First-principles data

- (11-20) hexagonal Sm3WO6Cl3 surface (P6_3/m): r²SCAN surface energy σ 0.6 J/m2
- cubic ScTa3N4 (Pm-3m): r2SCAN, with independent particles Im(ñ) of the film at 365 nm 1.69, film n at 365 nm 0.63
- MnAl2O4 (Imma): time-dependent r2SCAN TDDFT principal electron energy-loss peak position 24.2 eV
- orthorhombic ScZr3N4 (Cmmm): r²SCAN volume per atom 12 Å^3/atom
- YThAs2 (I41/amd), (001) surface: r2SCAN+rVV10 surface energy σ 1.0 J/m2
- orthorhombic Cs2PdAg2 (Immm): r²SCAN K0 25 GPa
- orthorhombic Mn4FeGa (Amm2), gap: HSE06, wavelength: 248, period: 100, width: 30, height: 150: r2SCAN, with independent particles film n at 248 nm 1.81, Im(ñ) of the film at 248 nm 2.38
- monoclinic Y3Pt4Ge6 (P2_1/m): r²SCAN hyperbolic bandwidth 0.00 eV, metric chroma (C*) 2, CIE 1976 lightness (L*) 73, CIELAB a* 2, b* value 0.0, minimum plasma energy over polarizations 2.54 eV